compound; system; theory; remark; ¹⁷O C_Q [MHz]
a-InGaZnO4; "O atom (bonded to 1 In, 1 Ga and 2 Zn; 3.99 Å from the defect) at interstitial H (charge -1; as a hydroxyl; nearest metals Ga at 2.5 Å, Ga at 2.5 Å, Ga at 2.8 Å, Ga at 2.9 Å and In at 3.0 Å)"; LAK on r2SCAN geometries; "such values missed their lab check; a learned potential made the glass; metals trap two of the electrons, and in HSE06 such forms are almost never as stable as charge +1; includes a lasting rearrangement of the glass"; -2.09